{"compound": "Ga5N2SbAs2", "space_group": "P1, #1", "method": "MACE-MPA-0 (machine-learned potential)", "heat of formation [eV per atom]": -0.15}
{"compound": "PTeAsSe2", "space_group": "Cm, #8", "system": "two-dimensional crystal, 1 layer", "method": "PBE+D3(BJ)", "mean nearest-neighbour distance [Å]": 2.509, "geometric thickness (center to center of the outermost atoms) [Å]": 5.554, "lattice parameter a [Å]": 3.745, "b-axis length [Å]": 9.542}